Simulation summary

We ran HSE06@PBE on ordered Ga$_{0.75}$Al$_{0.25}$As in Cm, #8 (+1% biaxial strain in (001), no Poisson relaxation) and found that its computed lowest direct band-gap energy E$_{dir}$ is 1.319 eV. As measured, Ga0.75Al0.25As (alloy, F-43m) has a band gap of 1.81 eV (film, 300 K, direct, reflectivity).
We ran GGA-PBEsol on Fe$_{2}$CoNiB$_{4}$ in Pm, #6 (+3% biaxial strain parallel to (010)) and found that its volume per atom is 7.9 Å^3/atom.
We ran MACE-MPA-0 (machine-learned potential) on YSc$_{2}$InN$_{4}$ in I4/mmm, #139 and found that its ΔH$_{f}$ is -1.28 eV per atom.
We ran GGA-PBEsol on ordered GaP$_{0.2}$As$_{0.8}$ in Cm, #8 and found that its hole effective mass (harmonic mean over directions) is 0.100 mₑ.
When KScSTe in R3m, #160 (uniaxially strained by -0.75% along [11$\bar{2}$0]) is calculated with MACE-MPA-0+D3(BJ) (machine-learned potential), the volume per atom is 26.4 Å^3/atom.
We ran rev-vdW-DF2 on ScGe2BiSe5 in P3m1 (+2% biaxial strain in the (0001) plane) and found that its computed band gap is 0.00 eV.
When AuGaSe$_{2}$ in P3m1, #156 is calculated with r²SCAN, the density of electronic states g(E) within roughly 0.2 eV on either side of the Fermi level is 0.237 states/eV per atom.
We ran PBE+D3(BJ) on In3GaTe2Se2 in P3m1 (-2% uniaxial strain along [1-100]) and found that its hole effective mass (harmonic mean over directions) is 0.117 mₑ, its energy difference ΔE with respect to the unstrained lattice is 2.331 meV per atom and its stress along the uniaxial loading direction (positive for tension) is -1.108 GPa.